Calculated properties

Compound  Symmetry  Theory  Magnetization M [μB/atom]
KH4Cl5  I-42m  r²SCAN+rVV10  0.00